Calculated properties

r²SCAN + spin-orbit coupling predicts that C12H6MnN2O4 (C2/c) has a MAE/V of 0.0013 MJ/m³ and a magnetocrystalline anisotropy energy of 0.0023 meV per magnetic atom.
r²SCAN + spin-orbit coupling predicts that Zr4V4Ni3Ru (Amm2) has a m_orb(Ru) for M ∥ c of 0.005 μ_B.
r²SCAN + spin-orbit coupling predicts that YCo2Sb2 (P4/nmm) has a m_orb(Y) for M ∥ c of -0.003 μ_B and an Y orbital moment for magnetization along the a axis of -0.007 μ_B.
r²SCAN gives MnTa2Se5 (Cmcm) a Curie–Weiss temperature of 275 K.